First-principles data

a shorted capacitor of tetragonal (P4mm) PbZr0.5Ti0.5O3 (001) between Ir-ended IrAl(001) electrodes, 17 cation planes thick, ending in (Zr,Ti)O2, ordered alloy, CsCl-type IrAl strained to fit the film, abrupt single-domain model, planes counted from the interface that the polarization points away from by r2SCAN+rVV10 (remark: not checked against measurements; the electrode is strained by up to 5.7%) → mean QTAIM charge of the cations in cation plane 13 2.46 e, mean QTAIM charge of the cations in cation plane 14 1.40 e, mean QTAIM charge of the cations in cation plane 15 2.46 e, mean QTAIM charge of the cations in cation plane 16 1.40 e, mean QTAIM charge of the cations in cation plane 17 2.17 e
BaTiO3(001) thin-film capacitor (polar tetragonal P4mm phase) with VN(001) electrodes at zero bias (short circuit), 16 cation planes thick, ending in TiO2 below and BaO above, rock-salt VN strained to fit the film, abrupt single-domain model, polarized toward the top interface, planes counted from the interface that the polarization points away from by r2SCAN+rVV10 (remark: not checked against measurements) → mean QTAIM charge of the cations in cation plane 13 2.29 e, mean QTAIM charge of the cations in cation plane 14 1.56 e, mean QTAIM charge of the cations in cation plane 15 2.27 e, mean QTAIM charge of the cations in cation plane 16 1.55 e
ferroelectric t-BaTiO3(001) (P4mm) between (001)-oriented platinum plates with no voltage across them, 17 cation planes thick, ending in BaO, fcc Pt strained to fit the film, abrupt single-domain model, with La in place of all the outermost cations at its top interface, polarized away from the top interface, planes counted from the interface that the polarization points away from by r2SCAN+rVV10 (remark: not checked against measurements) → mean QTAIM charge of the cations in cation plane 13 1.56 e, mean QTAIM charge of the cations in cation plane 14 2.28 e, mean QTAIM charge of the cations in cation plane 15 1.57 e, mean QTAIM charge of the cations in cation plane 16 2.27 e, mean QTAIM charge of the cations in cation plane 17 1.54 e